Computed values

According to r²SCAN, Sc4B (P-3m1) has a largest atomic magnetic moment of 0.54 μB, a net magnetization of 0.17 T, an absolute spin polarisation at the Fermi level of 2 % and a ferromagnetic stabilization energy relative to the lowest competing magnetic order of 13 meV per magnetic atom.

At the HSE level, Sc2NiO5 (No. 2) (remark: the magnetic order is undecided) shows a largest atomic magnetic moment of 0.84 μB, a net magnetization of 0.13 T and a ferromagnetic stabilization energy relative to the lowest competing magnetic order of 0.0 meV per magnetic atom.

According to r2SCAN+U, WNi2O6 (No. 2) has a largest atomic magnetic moment of 1.71 μB, a net magnetization of 0.00 T and a ferromagnetic stabilization energy relative to the lowest competing magnetic order of -49 meV per magnetic atom.

According to GGA-PBEsol, YFeSi (Pnma) (remark: the magnetic order is undecided) has a largest atomic magnetic moment of 0.45 μB, a net magnetization of 0.00 T, an absolute spin polarisation at the Fermi level of 0.00 % and a ferromagnetic stabilization energy relative to the lowest competing magnetic order of -1 meV per magnetic atom.

At the r2SCAN+U level, Ba3MnTa2O9 (P-3m1) shows a largest atomic magnetic moment of 4.25 μB, a net magnetization of 0.00 T and a ferromagnetic stabilization energy relative to the lowest competing magnetic order of -3 meV per magnetic atom.

According to r²SCAN, Zr2Ba5P3 (No. 7) (remark: the magnetic order is undecided) has a largest atomic magnetic moment of 0.08 μB, a net magnetization of 0.03 T and an absolute spin polarisation at the Fermi level of 11 %.

At the r2SCAN+U level, CaYFeO4 (P4/nmm) shows a largest atomic magnetic moment of 3.80 μB, a net magnetization of 0.00 T and a ferromagnetic stabilization energy relative to the lowest competing magnetic order of -259 meV per magnetic atom.

According to r²SCAN, Ti4LaSb12 (No. 204) (remark: the magnetic order is undecided) has a largest atomic magnetic moment of 0.17 μB, a net magnetization of 0.02 T, an absolute spin polarisation at the Fermi level of 27 % and a ferromagnetic stabilization energy relative to the lowest competing magnetic order of 1 meV per magnetic atom.

According to r2SCAN+U, In3Fe9O16 (No. 1) has a largest atomic magnetic moment of 4.01 μB, a net magnetization of 0.00 T and a ferromagnetic stabilization energy relative to the lowest competing magnetic order of -62.3 meV per magnetic atom.

According to r²SCAN, V5Ge3 (P4/mmm) (remark: the magnetic order is undecided) has a largest atomic magnetic moment of 1.39 μB, a net magnetization of 0.07 T, an absolute spin polarisation at the Fermi level of 27 % and a ferromagnetic stabilization energy relative to the lowest competing magnetic order of -23 meV per magnetic atom.

According to r2SCAN+rVV10, Ru2SnSe4 (No. 194) (remark: the magnetic order is undecided) has a largest atomic magnetic moment of 0.10 μB, a net magnetization of 0.04 T and an absolute spin polarisation at the Fermi level of 8 %.

According to r2SCAN+rVV10, CrTlTe2 (No. 227) has a largest atomic magnetic moment of 3.42 μB, a net magnetization of 0.33 T, an absolute spin polarisation at the Fermi level of 64 % and a ferromagnetic stabilization energy relative to the lowest competing magnetic order of 14 meV per magnetic atom.